Simulation summary

Formula, Symmetry, System, Functional, Remark, Result
CoTi2Te4, "C2/m, #12", -, MACE-MPA-0 (machine-learned potential), -, E_f -0.6 eV atom⁻¹
GeInGaTe4, -, ultrathin sheet, r2SCAN meta-GGA, doubtful, workfunction 5.3 eV